First-principles data

Calculations on an O vacancy with 2 N in place of 2 O beside it near the interface of amorphous Al2O3 on amorphous InGa3Zn2O8 (0.7 Å into the amorphous Al2O3 from interface 1) with HSE06 hybrid DFT (remark: one site in one model; shallow levels aren't counted; the defect moves or rebonds away from this site; includes a wider rearrangement of the stack; a more oxidized form may be more stable) yield a q(EF = E_VBM), a-InGa3Zn2O8 of 6 e. Calculations on an O atom (bonded to 1 In, 2 Ga and 1 Zn; 2.34 Å from the defect) at an O vacancy holding one H (charge -1; as H on metal; the missing O was bonded to 1 In, 2 Ga and 1 Zn; nearest metals Ga at 1.8 Å, Ga at 2.2 Å, In at 2.5 Å, Ga at 3.0 Å and Zn at 3.2 Å) in amorphous In-Ga-Zn oxide (In:Ga:Zn = 3:2:1) with r2SCAN meta-GGA (remark: not checked against measurements; a learned potential made the glass; it may ionize in a larger cell; metals trap two of the electrons, and in HSE06 such forms are almost never as stable as charge +1; includes a lasting rearrangement of the glass; without the cell's charged background, about 0.2 eV higher per unit of positive charge; with the core hole its sign may differ) yield an initial-state ΔBE(O 1s) vs. the O mean in the defect-free film of 0.69 eV and an initial-state oxygen 1s core-electron binding energy minus that of the same atom without the defect of 0.61 eV. Calculations on a Si dangling bond (backed by two Si and one O) near the interface of HfSiO4 on Si(001) (0.6 Å into the Si from interface 2, the lower (001) face of Si against HfSiO4, total charge +1, reaction: Si-H → bare Si + H in a nearby bond) with r2SCAN + harmonic transition-state theory (remark: one path at one site in one model; the products have a lower arrangement; only H's modes are counted; no tunnelling; the same calculation in HSE06 missed its lab check) yield a hydrogen/deuterium rate ratio of the back reaction at 125 °C of 1.7 and a hydrogen/deuterium rate ratio of the back reaction at 400 °C of 1.5. With r2SCAN meta-GGA, we obtain for the C-Y pair (C_O–Y_Hf) in ordered Hf0.5Zr0.5O2 [Pc] (atomically ordered alloy, global-minimum geometry for each charge state q) (remark: not checked against measurements) a relaxation volume at charge +1, Fermi level at the top of the valence band of 11.4 Å³, a relaxation volume in charge state +1 with the Fermi level at the conduction band minimum of 13.5 Å³, a formation energy shift per percent of tensile biaxial (001) strain, q = +1, at EF = EV of -252 meV/% and a strain coefficient of the formation energy for uniaxial stress along [100], tension positive, charge state q = +1, EF = VBM of -24 meV/%. With BEEF-vdW on rev-vdW-DF2 geometries, we obtain for an ordered monolayer of the thiol C4H10S (R-SH → RS* + H*, R = butyl, H* on a surface anion) on bare rutile GeO2(110) (remark: not checked against measurements; sensitive to the slab's thickness; a small difference, which magnifies errors; at one density or more, not every molecule is bonded to the surface; at one density or more, protons moved, so the layer isn't quite the equation's product) an energy change per molecule added on taking the packing density from 3.74 to 4.20 per nm² (negative if energy is released) of -2.1 eV. With rev-vdW-DF2, we obtain for an ordered monolayer of the aminosilane C16H37NSi (O-H* + R-SiMe2(NMe2) → O-SiMe2R* + HNMe2, R = dodecyl) on 4H-SiC(0001), with one OH on each top Si atom (2.04 molecules per nm², 1 per cell) (remark: this kind of calculation missed its lab check; on the hexagonally stacked one of this polytype's two terraces; such tilts were far too large) a θ_tilt of the chains (vs surface normal) of 66 °. Calculations on Pd on Si's site in beta-Si3N4 [P63/m] (charge -1, spin 3/2, about Cs symmetry, nucleus: Pd with 4 N at 1.95 to 2.03 Å, part of the defect and with the most spin) with r2SCAN on HSE06 geometries (remark: transition-metal guests' couplings missed their lab check; the ground state is unsure; the orbital term is left out, and may be large) yield a dipolar ¹⁰⁵Pd hyperfine coupling constant T (A∥ = A_iso + 2T) of -5.90 MHz. Calculations on a free-standing 0.96 nm diameter [110] nanowire of RuSi [Pm-3m] (24 atoms per repeat, as Ru12Si12, 300 K, current along the wire) with PBEsol on rescaled r2SCAN geometries (remark: not checked against measurements) yield a ballistic conductance of 6.97 G₀, an area-specific ballistic conductance G_bal/A of 0.751 ×10¹⁵ S/m², a ratio of ballistic conductance per cross-sectional area to that of the bulk of 1.66 and an electrical conductivity normalized to the bulk value for the same constant relaxation time of 0.888. Calculations on gaseous Se(OMe)2 (name: dimethoxoselenium) with binary-encounter-Bethe (BEB) theory on G0W0 levels//ωB97X-D3(BJ) (remark: not checked against measurements) yield a total ionization cross section at an incident electron energy of 10 eV of 0.252 Å², a total ionization cross section at an incident electron energy of 12 eV of 0.803 Å², a total ionization cross section at an incident electron energy of 15 eV of 2.08 Å², a total ionization cross section at an incident electron energy of 20 eV of 4.88 Å², a total ionization cross section at an incident electron energy of 30 eV of 9.13 Å² and a total ionization cross section at an incident electron energy of 50 eV of 12.8 Å². With r2SCAN+rVV10//rev-vdW-DF2, we obtain for the reaction MoBr4* → MoBr3* + Br* on Si-terminated tetragonal MoSi2(112) precovered with 4.0 N(CH3)2 per nm² (1.24 nm² cell) (remark: the same calculation in rev-vdW-DF2 missed its lab check on clean surfaces' barriers; an adsorbed state may be short-lived; the surface itself rearranges; the layer rearranges into a higher form than its reference, and a lower one may exist; the path may rise further; only an estimate, as no saddle converged) a reaction barrier measured from the adsorbed reactant of 0.94 eV. Calculations on the reaction AlH(CH3)2* → AlH(CH3)* + CH3* on Al/Rh-terminated RhAl(110) precovered with 3.0 PF3 per nm² (1.01 nm² cell) with rev-vdW-DF2 (remark: this method missed its lab check on clean surfaces' barriers; the layer rearranges into a higher form than its reference, and a lower one may exist; the clean surface's value is doubtful) yield a ΔΔE_TS (covered − clean, each vs. gas phase) of 0.28 eV. Calculations on an isolated Zn adatom on clean wurtzite ZnO(10-10) with rev-vdW-DF2 (remark: the same calculation in r2SCAN+rVV10 missed its lab check on barriers) yield a lowest hopping diffusion barrier of 0.287 eV and an adatom migration barrier for hopping in the second most favorable direction of 0.447 eV.